At the unimolecular rate theory on ωB97M(2)//PBE0-D3(BJ) level, gaseous Ta(N(CH3)2)5 (10 Pa in 100 Pa of N2) (remark: the same calculation in ωB97M-V missed its lab check on main-group rates) shows a log10 k_uni (k_uni in s⁻¹, summed over all one-step decomposition channels) at 100 °C of -6.4, a log10 k_uni (k_uni in s⁻¹, summed over all one-step decomposition channels) at 200 °C of -2.1, a log10 k_uni (k_uni in s⁻¹, summed over all one-step decomposition channels) at 300 °C of 0.7, a log10 k_uni (k_uni in s⁻¹, summed over all one-step decomposition channels) at 400 °C of 2.7 and a T at which k_uni,tot = 0.01 s⁻¹ (one-step decomposition) of 205 °C. At the unimolecular rate theory on ωB97M-V//PBE0-D3(BJ) level, gaseous Cu(dmap)2 (10 Pa in 100 Pa of N2, dmap: 1-dimethylamino-2-propoxide) (remark: this method missed its lab check on main-group rates) shows a log10 k_uni (k_uni in s⁻¹, summed over all one-step decomposition channels) at 100 °C of -8.0, a log10 k_uni (k_uni in s⁻¹, summed over all one-step decomposition channels) at 200 °C of -3.4, a log10 k_uni (k_uni in s⁻¹, summed over all one-step decomposition channels) at 300 °C of -0.4, a log10 k_uni (k_uni in s⁻¹, summed over all one-step decomposition channels) at 400 °C of 1.7 and a T at which k_uni,tot = 0.01 s⁻¹ (one-step decomposition) of 245 °C. According to unimolecular rate theory on r²SCAN-D4//PBE0-D3(BJ), gaseous AlH3 (10 Pa in 100 Pa of N2) (remark: the same calculation in ωB97M-V missed its lab check on main-group rates) has a log10 k_uni (k_uni in s⁻¹, summed over all one-step decomposition channels) at 100 °C of -23.6, a log10 k_uni (k_uni in s⁻¹, summed over all one-step decomposition channels) at 200 °C of -16.3, a log10 k_uni (k_uni in s⁻¹, summed over all one-step decomposition channels) at 300 °C of -11.6, a log10 k_uni (k_uni in s⁻¹, summed over all one-step decomposition channels) at 400 °C of -8.4 and a T at which k_uni,tot = 0.01 s⁻¹ (one-step decomposition) of 755 °C. According to unimolecular rate theory on PBE0-D3(BJ), gaseous SiH2I2 (10 Pa in 100 Pa of N2) (remark: the same calculation in ωB97M-V missed its lab check on main-group rates) has a log10 k_uni (k_uni in s⁻¹, summed over all one-step decomposition channels) at 100 °C of -21.7, a log10 k_uni (k_uni in s⁻¹, summed over all one-step decomposition channels) at 200 °C of -14.3, a log10 k_uni (k_uni in s⁻¹, summed over all one-step decomposition channels) at 300 °C of -9.5, a log10 k_uni (k_uni in s⁻¹, summed over all one-step decomposition channels) at 400 °C of -6.2 and a T at which k_uni,tot = 0.01 s⁻¹ (one-step decomposition) of 605 °C. At the unimolecular rate theory on ωB97M(2)//PBE0-D3(BJ) level, gaseous Al(CH3CH(CH2)CH3)2Cp (10 Pa in 100 Pa of N2) (remark: the same calculation in ωB97M-V missed its lab check on main-group rates) shows a log10 k_uni (k_uni in s⁻¹, summed over all one-step decomposition channels) at 100 °C of -6.8, a log10 k_uni (k_uni in s⁻¹, summed over all one-step decomposition channels) at 200 °C of -2.5, a log10 k_uni (k_uni in s⁻¹, summed over all one-step decomposition channels) at 300 °C of 0.3, a log10 k_uni (k_uni in s⁻¹, summed over all one-step decomposition channels) at 400 °C of 2.3 and a T at which k_uni,tot = 0.01 s⁻¹ (one-step decomposition) of 215 °C. At the unimolecular rate theory on CCSD(T)//PBE0-D3(BJ) level, gaseous SiH(CH3)3 (10 Pa in 100 Pa of N2) (remark: the same calculation in ωB97M-V missed its lab check on main-group rates) shows a log10 k_uni (k_uni in s⁻¹, summed over all one-step decomposition channels) at 100 °C of -30.5, a log10 k_uni (k_uni in s⁻¹, summed over all one-step decomposition channels) at 200 °C of -21.2, a log10 k_uni (k_uni in s⁻¹, summed over all one-step decomposition channels) at 300 °C of -14.9, a log10 k_uni (k_uni in s⁻¹, summed over all one-step decomposition channels) at 400 °C of -10.3 and a T at which k_uni,tot = 0.01 s⁻¹ (one-step decomposition) of 675 °C. At the unimolecular rate theory on ωB97M-V//PBE0-D3(BJ) level, gaseous Ti(N(CH3)2)3Cp (10 Pa in 100 Pa of N2) (remark: this method missed its lab check on main-group rates) shows a log10 k_uni (k_uni in s⁻¹, summed over all one-step decomposition channels) at 100 °C of -5.3, a log10 k_uni (k_uni in s⁻¹, summed over all one-step decomposition channels) at 200 °C of -1.6, a log10 k_uni (k_uni in s⁻¹, summed over all one-step decomposition channels) at 300 °C of 0.9, a log10 k_uni (k_uni in s⁻¹, summed over all one-step decomposition channels) at 400 °C of 2.6 and a T at which k_uni,tot = 0.01 s⁻¹ (one-step decomposition) of 185 °C. According to unimolecular rate theory on ωB97M(2)//PBE0-D3(BJ), gaseous Al(N(CH3)2)2(CH3O) (10 Pa in 100 Pa of N2) (remark: the same calculation in ωB97M-V missed its lab check on main-group rates) has a log10 k_uni (k_uni in s⁻¹, summed over all one-step decomposition channels) at 100 °C of -12.6, a log10 k_uni (k_uni in s⁻¹, summed over all one-step decomposition channels) at 200 °C of -7.2, a log10 k_uni (k_uni in s⁻¹, summed over all one-step decomposition channels) at 300 °C of -3.7, a log10 k_uni (k_uni in s⁻¹, summed over all one-step decomposition channels) at 400 °C of -1.2 and a T at which k_uni,tot = 0.01 s⁻¹ (one-step decomposition) of 365 °C. At the unimolecular rate theory on PBE0-D3(BJ) level, gaseous PtO2 (10 Pa in 100 Pa of N2) (remark: the same calculation in ωB97M-V missed its lab check on main-group rates) shows a log10 k_uni (k_uni in s⁻¹, summed over all one-step decomposition channels) at 100 °C of -39.3, a log10 k_uni (k_uni in s⁻¹, summed over all one-step decomposition channels) at 200 °C of -28.8, a log10 k_uni (k_uni in s⁻¹, summed over all one-step decomposition channels) at 300 °C of -22.0 and a log10 k_uni (k_uni in s⁻¹, summed over all one-step decomposition channels) at 400 °C of -17.3. According to unimolecular rate theory on r²SCAN-D4//PBE0-D3(BJ), gaseous Al(CH3CH(CH2)CH3)2F (10 Pa in 100 Pa of N2) (remark: the same calculation in ωB97M-V missed its lab check on main-group rates) has a log10 k_uni (k_uni in s⁻¹, summed over all one-step decomposition channels) at 100 °C of -1.1, a log10 k_uni (k_uni in s⁻¹, summed over all one-step decomposition channels) at 200 °C of 1.8, a log10 k_uni (k_uni in s⁻¹, summed over all one-step decomposition channels) at 300 °C of 3.8, a log10 k_uni (k_uni in s⁻¹, summed over all one-step decomposition channels) at 400 °C of 5.2 and a T at which k_uni,tot = 0.01 s⁻¹ (one-step decomposition) of 80 °C. According to unimolecular rate theory on ωB97M(2)//PBE0-D3(BJ), gaseous Ti(N(CH3)2)4 (10 Pa in 100 Pa of N2) (remark: the same calculation in ωB97M-V missed its lab check on main-group rates) has a log10 k_uni (k_uni in s⁻¹, summed over all one-step decomposition channels) at 100 °C of -10.2, a log10 k_uni (k_uni in s⁻¹, summed over all one-step decomposition channels) at 200 °C of -3.9, a log10 k_uni (k_uni in s⁻¹, summed over all one-step decomposition channels) at 300 °C of -0.7, a log10 k_uni (k_uni in s⁻¹, summed over all one-step decomposition channels) at 400 °C of 1.4 and a T at which k_uni,tot = 0.01 s⁻¹ (one-step decomposition) of 250 °C. According to unimolecular rate theory on PBE0-D3(BJ), gaseous SiHBr3 (10 Pa in 100 Pa of N2) (remark: the same calculation in ωB97M-V missed its lab check on main-group rates) has a log10 k_uni (k_uni in s⁻¹, summed over all one-step decomposition channels) at 100 °C of -19.8, a log10 k_uni (k_uni in s⁻¹, summed over all one-step decomposition channels) at 200 °C of -12.7, a log10 k_uni (k_uni in s⁻¹, summed over all one-step decomposition channels) at 300 °C of -8.2, a log10 k_uni (k_uni in s⁻¹, summed over all one-step decomposition channels) at 400 °C of -5.1 and a T at which k_uni,tot = 0.01 s⁻¹ (one-step decomposition) of 550 °C. According to unimolecular rate theory on CCSD(T)//PBE0-D3(BJ), gaseous AlH(CH3)I (10 Pa in 100 Pa of N2) (remark: the same calculation in ωB97M-V missed its lab check on main-group rates; faster routes may be missing) has a log10 k_uni (k_uni in s⁻¹, summed over all one-step decomposition channels) at 100 °C of -23.0, a log10 k_uni (k_uni in s⁻¹, summed over all one-step decomposition channels) at 200 °C of -15.4, a log10 k_uni (k_uni in s⁻¹, summed over all one-step decomposition channels) at 300 °C of -10.5, a log10 k_uni (k_uni in s⁻¹, summed over all one-step decomposition channels) at 400 °C of -7.0 and a T at which k_uni,tot = 0.01 s⁻¹ (one-step decomposition) of 625 °C. According to unimolecular rate theory on PBE0-D3(BJ), gaseous Co(iPr-amd)2 (10 Pa in 100 Pa of N2, iPr-amd: N,N'-diisopropylacetamidinate) (remark: the same calculation in ωB97M-V missed its lab check on main-group rates) has a log10 k_uni (k_uni in s⁻¹, summed over all one-step decomposition channels) at 100 °C of -13.6, a log10 k_uni (k_uni in s⁻¹, summed over all one-step decomposition channels) at 200 °C of -6.1, a log10 k_uni (k_uni in s⁻¹, summed over all one-step decomposition channels) at 300 °C of -2.0, a log10 k_uni (k_uni in s⁻¹, summed over all one-step decomposition channels) at 400 °C of 0.3 and a T at which k_uni,tot = 0.01 s⁻¹ (one-step decomposition) of 300 °C. At the unimolecular rate theory on PBE0-D3(BJ) level, gaseous SiCl2(CH3)2 (10 Pa in 100 Pa of N2) (remark: the same calculation in ωB97M-V missed its lab check on main-group rates; faster routes may be missing) shows a log10 k_uni (k_uni in s⁻¹, summed over all one-step decomposition channels) at 100 °C of -29.9, a log10 k_uni (k_uni in s⁻¹, summed over all one-step decomposition channels) at 200 °C of -20.7, a log10 k_uni (k_uni in s⁻¹, summed over all one-step decomposition channels) at 300 °C of -14.6, a log10 k_uni (k_uni in s⁻¹, summed over all one-step decomposition channels) at 400 °C of -10.1 and a T at which k_uni,tot = 0.01 s⁻¹ (one-step decomposition) of 675 °C. At the unimolecular rate theory on ωB97M(2)//PBE0-D3(BJ) level, gaseous AlH2Br (10 Pa in 100 Pa of N2) (remark: the same calculation in ωB97M-V missed its lab check on main-group rates) shows a log10 k_uni (k_uni in s⁻¹, summed over all one-step decomposition channels) at 100 °C of -28.7, a log10 k_uni (k_uni in s⁻¹, summed over all one-step decomposition channels) at 200 °C of -20.3, a log10 k_uni (k_uni in s⁻¹, summed over all one-step decomposition channels) at 300 °C of -14.8 and a log10 k_uni (k_uni in s⁻¹, summed over all one-step decomposition channels) at 400 °C of -11.0. At the unimolecular rate theory on r²SCAN-D4//PBE0-D3(BJ) level, gaseous Al(C2H5)2(dmap) (10 Pa in 100 Pa of N2, dmap: 1-dimethylamino-2-propoxide) (remark: the same calculation in ωB97M-V missed its lab check on main-group rates) shows a log10 k_uni (k_uni in s⁻¹, summed over all one-step decomposition channels) at 100 °C of -13.6, a log10 k_uni (k_uni in s⁻¹, summed over all one-step decomposition channels) at 200 °C of -8.0, a log10 k_uni (k_uni in s⁻¹, summed over all one-step decomposition channels) at 300 °C of -4.2, a log10 k_uni (k_uni in s⁻¹, summed over all one-step decomposition channels) at 400 °C of -1.2 and a T at which k_uni,tot = 0.01 s⁻¹ (one-step decomposition) of 370 °C. At the unimolecular rate theory on ωB97M-V//PBE0-D3(BJ) level, gaseous Zn(C2H5)(acac) (10 Pa in 100 Pa of N2, acac: acetylacetonate) (remark: this method missed its lab check on main-group rates) shows a log10 k_uni (k_uni in s⁻¹, summed over all one-step decomposition channels) at 100 °C of -15.8, a log10 k_uni (k_uni in s⁻¹, summed over all one-step decomposition channels) at 200 °C of -9.8, a log10 k_uni (k_uni in s⁻¹, summed over all one-step decomposition channels) at 300 °C of -5.8, a log10 k_uni (k_uni in s⁻¹, summed over all one-step decomposition channels) at 400 °C of -2.6 and a T at which k_uni,tot = 0.01 s⁻¹ (one-step decomposition) of 420 °C. According to unimolecular rate theory on ωB97M(2)//PBE0-D3(BJ), gaseous SiH3I (10 Pa in 100 Pa of N2) (remark: the same calculation in ωB97M-V missed its lab check on main-group rates) has a log10 k_uni (k_uni in s⁻¹, summed over all one-step decomposition channels) at 100 °C of -22.9, a log10 k_uni (k_uni in s⁻¹, summed over all one-step decomposition channels) at 200 °C of -15.5, a log10 k_uni (k_uni in s⁻¹, summed over all one-step decomposition channels) at 300 °C of -10.6, a log10 k_uni (k_uni in s⁻¹, summed over all one-step decomposition channels) at 400 °C of -7.3 and a T at which k_uni,tot = 0.01 s⁻¹ (one-step decomposition) of 670 °C. At the unimolecular rate theory on ωB97M-V//PBE0-D3(BJ) level, gaseous Al(N(CH3)2)Cl2 (10 Pa in 100 Pa of N2) (remark: this method missed its lab check on main-group rates) shows a log10 k_uni (k_uni in s⁻¹, summed over all one-step decomposition channels) at 100 °C of -9.9, a log10 k_uni (k_uni in s⁻¹, summed over all one-step decomposition channels) at 200 °C of -5.0, a log10 k_uni (k_uni in s⁻¹, summed over all one-step decomposition channels) at 300 °C of -1.8, a log10 k_uni (k_uni in s⁻¹, summed over all one-step decomposition channels) at 400 °C of 0.5 and a T at which k_uni,tot = 0.01 s⁻¹ (one-step decomposition) of 290 °C. According to unimolecular rate theory on r²SCAN-D4//PBE0-D3(BJ), gaseous cyclo[C(CH3)CH2CH2CH2CH2CH] (10 Pa in 100 Pa of N2) (remark: the same calculation in ωB97M-V missed its lab check on main-group rates; faster routes may be missing) has a log10 k_uni (k_uni in s⁻¹, summed over all one-step decomposition channels) at 100 °C of -20.1, a log10 k_uni (k_uni in s⁻¹, summed over all one-step decomposition channels) at 200 °C of -13.1, a log10 k_uni (k_uni in s⁻¹, summed over all one-step decomposition channels) at 300 °C of -8.5, a log10 k_uni (k_uni in s⁻¹, summed over all one-step decomposition channels) at 400 °C of -5.2 and a T at which k_uni,tot = 0.01 s⁻¹ (one-step decomposition) of 540 °C. At the unimolecular rate theory on ωB97M-V//PBE0-D3(BJ) level, gaseous SiH3CH3 (10 Pa in 100 Pa of N2) (remark: this method missed its lab check on main-group rates) shows a log10 k_uni (k_uni in s⁻¹, summed over all one-step decomposition channels) at 100 °C of -21.7, a log10 k_uni (k_uni in s⁻¹, summed over all one-step decomposition channels) at 200 °C of -14.1, a log10 k_uni (k_uni in s⁻¹, summed over all one-step decomposition channels) at 300 °C of -9.2, a log10 k_uni (k_uni in s⁻¹, summed over all one-step decomposition channels) at 400 °C of -5.7 and a T at which k_uni,tot = 0.01 s⁻¹ (one-step decomposition) of 555 °C. According to unimolecular rate theory on CCSD(T)//PBE0-D3(BJ), gaseous Al(CH3O)(CH3)2 (10 Pa in 100 Pa of N2) (remark: the same calculation in ωB97M-V missed its lab check on main-group rates) has a log10 k_uni (k_uni in s⁻¹, summed over all one-step decomposition channels) at 100 °C of -14.6, a log10 k_uni (k_uni in s⁻¹, summed over all one-step decomposition channels) at 200 °C of -8.7, a log10 k_uni (k_uni in s⁻¹, summed over all one-step decomposition channels) at 300 °C of -4.9, a log10 k_uni (k_uni in s⁻¹, summed over all one-step decomposition channels) at 400 °C of -2.2 and a T at which k_uni,tot = 0.01 s⁻¹ (one-step decomposition) of 405 °C. At the unimolecular rate theory on PBE0-D3(BJ) level, gaseous Al(CH3CH(CH2)CH3)2(iPr-amd) (10 Pa in 100 Pa of N2, iPr-amd: N,N'-diisopropylacetamidinate) (remark: the same calculation in ωB97M-V missed its lab check on main-group rates) shows a log10 k_uni (k_uni in s⁻¹, summed over all one-step decomposition channels) at 100 °C of -13.1, a log10 k_uni (k_uni in s⁻¹, summed over all one-step decomposition channels) at 200 °C of -7.6, a log10 k_uni (k_uni in s⁻¹, summed over all one-step decomposition channels) at 300 °C of -3.9, a log10 k_uni (k_uni in s⁻¹, summed over all one-step decomposition channels) at 400 °C of -1.4 and a T at which k_uni,tot = 0.01 s⁻¹ (one-step decomposition) of 375 °C. At the unimolecular rate theory on ωB97M(2)//PBE0-D3(BJ) level, gaseous SiBr(CH3)3 (10 Pa in 100 Pa of N2) (remark: the same calculation in ωB97M-V missed its lab check on main-group rates; faster routes may be missing) shows a log10 k_uni (k_uni in s⁻¹, summed over all one-step decomposition channels) at 100 °C of -29.0, a log10 k_uni (k_uni in s⁻¹, summed over all one-step decomposition channels) at 200 °C of -20.0, a log10 k_uni (k_uni in s⁻¹, summed over all one-step decomposition channels) at 300 °C of -14.1, a log10 k_uni (k_uni in s⁻¹, summed over all one-step decomposition channels) at 400 °C of -10.0 and a T at which k_uni,tot = 0.01 s⁻¹ (one-step decomposition) of 700 °C. According to unimolecular rate theory on r²SCAN-D4//PBE0-D3(BJ), gaseous Ti(CH3CH(CH3)O)4 (10 Pa in 100 Pa of N2) (remark: the same calculation in ωB97M-V missed its lab check on main-group rates) has a log10 k_uni (k_uni in s⁻¹, summed over all one-step decomposition channels) at 100 °C of -13.3, a log10 k_uni (k_uni in s⁻¹, summed over all one-step decomposition channels) at 200 °C of -7.6, a log10 k_uni (k_uni in s⁻¹, summed over all one-step decomposition channels) at 300 °C of -3.8, a log10 k_uni (k_uni in s⁻¹, summed over all one-step decomposition channels) at 400 °C of -1.2 and a T at which k_uni,tot = 0.01 s⁻¹ (one-step decomposition) of 365 °C. At the unimolecular rate theory on ωB97M-V//PBE0-D3(BJ) level, gaseous cyclo[CH2CH2CH2CH2CH2CH2CHCH] (10 Pa in 100 Pa of N2) (remark: this method missed its lab check on main-group rates; faster routes may be missing) shows a log10 k_uni (k_uni in s⁻¹, summed over all one-step decomposition channels) at 100 °C of -26.5, a log10 k_uni (k_uni in s⁻¹, summed over all one-step decomposition channels) at 200 °C of -18.2, a log10 k_uni (k_uni in s⁻¹, summed over all one-step decomposition channels) at 300 °C of -12.7, a log10 k_uni (k_uni in s⁻¹, summed over all one-step decomposition channels) at 400 °C of -8.9 and a T at which k_uni,tot = 0.01 s⁻¹ (one-step decomposition) of 680 °C. According to unimolecular rate theory on CCSD(T)//PBE0-D3(BJ), gaseous Al(CH3CH(CH2)CH3)2(MeCp) (10 Pa in 100 Pa of N2) (remark: the same calculation in ωB97M-V missed its lab check on main-group rates) has a log10 k_uni (k_uni in s⁻¹, summed over all one-step decomposition channels) at 100 °C of -7.3, a log10 k_uni (k_uni in s⁻¹, summed over all one-step decomposition channels) at 200 °C of -3.0, a log10 k_uni (k_uni in s⁻¹, summed over all one-step decomposition channels) at 300 °C of -0.2, a log10 k_uni (k_uni in s⁻¹, summed over all one-step decomposition channels) at 400 °C of 1.8 and a T at which k_uni,tot = 0.01 s⁻¹ (one-step decomposition) of 230 °C. At the unimolecular rate theory on PBE0-D3(BJ) level, gaseous Ir(MeCp)(cod) (10 Pa in 100 Pa of N2, cod: 1,5-cyclooctadiene) (remark: the same calculation in ωB97M-V missed its lab check on main-group rates; faster routes may be missing) shows a log10 k_uni (k_uni in s⁻¹, summed over all one-step decomposition channels) at 100 °C of -31.8, a log10 k_uni (k_uni in s⁻¹, summed over all one-step decomposition channels) at 200 °C of -21.4, a log10 k_uni (k_uni in s⁻¹, summed over all one-step decomposition channels) at 300 °C of -15.3, a log10 k_uni (k_uni in s⁻¹, summed over all one-step decomposition channels) at 400 °C of -10.9 and a T at which k_uni,tot = 0.01 s⁻¹ (one-step decomposition) of 720 °C. At the unimolecular rate theory on ωB97M(2)//PBE0-D3(BJ) level, gaseous Zn(C2H5)(hfac) (10 Pa in 100 Pa of N2, hfac: hexafluoroacetylacetonate) (remark: the same calculation in ωB97M-V missed its lab check on main-group rates) shows a log10 k_uni (k_uni in s⁻¹, summed over all one-step decomposition channels) at 100 °C of -15.6, a log10 k_uni (k_uni in s⁻¹, summed over all one-step decomposition channels) at 200 °C of -9.6, a log10 k_uni (k_uni in s⁻¹, summed over all one-step decomposition channels) at 300 °C of -5.7, a log10 k_uni (k_uni in s⁻¹, summed over all one-step decomposition channels) at 400 °C of -2.6 and a T at which k_uni,tot = 0.01 s⁻¹ (one-step decomposition) of 420 °C. According to unimolecular rate theory on ωB97M-V//PBE0-D3(BJ), gaseous Al(N(CH3)2)F2 (10 Pa in 100 Pa of N2) (remark: this method missed its lab check on main-group rates) has a log10 k_uni (k_uni in s⁻¹, summed over all one-step decomposition channels) at 100 °C of -10.0, a log10 k_uni (k_uni in s⁻¹, summed over all one-step decomposition channels) at 200 °C of -5.0, a log10 k_uni (k_uni in s⁻¹, summed over all one-step decomposition channels) at 300 °C of -1.8, a log10 k_uni (k_uni in s⁻¹, summed over all one-step decomposition channels) at 400 °C of 0.5 and a T at which k_uni,tot = 0.01 s⁻¹ (one-step decomposition) of 295 °C. According to unimolecular rate theory on PBE0-D3(BJ), gaseous Al(N(CH3)2)2(iPr-amd) (10 Pa in 100 Pa of N2, iPr-amd: N,N'-diisopropylacetamidinate) (remark: the same calculation in ωB97M-V missed its lab check on main-group rates) has a log10 k_uni (k_uni in s⁻¹, summed over all one-step decomposition channels) at 100 °C of -13.8, a log10 k_uni (k_uni in s⁻¹, summed over all one-step decomposition channels) at 200 °C of -7.0, a log10 k_uni (k_uni in s⁻¹, summed over all one-step decomposition channels) at 300 °C of -3.4, a log10 k_uni (k_uni in s⁻¹, summed over all one-step decomposition channels) at 400 °C of -1.1 and a T at which k_uni,tot = 0.01 s⁻¹ (one-step decomposition) of 360 °C.